Computed values

Calculations on CaCu2Cd3 (P6/mmm) with DFT-r2SCAN yield a net magnetic moment μ of 0.0 μB/atom.
Calculations on Hg2O4Si (Fddd) with r²SCAN+rVV10 yield a net magnetic moment μ of 0.0 μB/atom.
Calculations on Rh2SbSc (Fm-3m) with DFT-r2SCAN yield a net magnetic moment μ of 0.0 μB/atom.
With DFT-r2SCAN, we obtain for Al5CoY (P4/mmm) a net magnetic moment μ of 0.0 μB/atom.
Calculations on Br4Na2Sb (I4/mmm) with r²SCAN+rVV10 (remark: the magnetic order is undecided) yield a net magnetic moment μ of 0.0 μB/atom.
With DFT-HSE06, we obtain for Hg2O8Te3 (C2/c) a net magnetic moment μ of 0.0 μB/atom.
Calculations on Ca3SnH2 (Cmcm) with DFT-HSE06 yield a net magnetic moment μ of 0.0 μB/atom.
With DFT-r2SCAN, we obtain for BiBr2CsF2 (P4/mmm) a net magnetic moment μ of 0.0 μB/atom.